formula; space group; method; result
SrAu2S2; I41/amd; r2SCAN+rVV10; "Sr RMS displacement per axis at 0 K 0.048 angstrom; Au RMS displacement per axis at 0 K 0.042 angstrom; S RMS displacement per axis at 0 K 0.054 angstrom"
CsYHgSe₃; Cmcm, #63; r2SCAN+rVV10; "Cs RMS displacement per axis at 0 K 0.050 angstrom; Y RMS displacement per axis at 0 K 0.043 angstrom; Hg RMS displacement per axis at 0 K 0.042 angstrom; Se RMS displacement per axis at 0 K 0.045 angstrom"
HoSeF; Pnma, #62; r²SCAN; "Ho RMS displacement per axis at 0 K 0.034 angstrom; Se RMS displacement per axis at 0 K 0.042 angstrom; F RMS displacement per axis at 0 K 0.065 angstrom"
monoclinic NiP₂; C2/c, #15; r²SCAN; "Ni RMS displacement per axis at 0 K 0.040 angstrom; P RMS displacement per axis at 0 K 0.044 angstrom"
gamma-TiCu; P4/nmm; r²SCAN; "Ti RMS displacement per axis at 0 K 0.041 angstrom; Cu RMS displacement per axis at 0 K 0.044 angstrom"
CaFe₂O₄; Cmcm, #63; r2SCAN+U; "Ca RMS displacement per axis at 0 K 0.045 angstrom; Fe RMS displacement per axis at 0 K 0.040 angstrom; O RMS displacement per axis at 0 K 0.054 angstrom"
CoGaTeO6; P42nm; r2SCAN+U; "Co RMS displacement per axis at 0 K 0.032 angstrom; Ga RMS displacement per axis at 0 K 0.034 angstrom; Te RMS displacement per axis at 0 K 0.026 angstrom; O RMS displacement per axis at 0 K 0.051 angstrom"
HgBi₂; P3̄m1, #164; r2SCAN+rVV10; "Hg RMS displacement per axis at 0 K 0.045 angstrom; Bi RMS displacement per axis at 0 K 0.040 angstrom"